Simulation summary

VAgBaS4 in P2_1/m, No. 11; HSE06 + spin-orbit coupling; undoped conductivity over relaxation time (900 K): 0.00011 ×10¹⁸ per Ω m s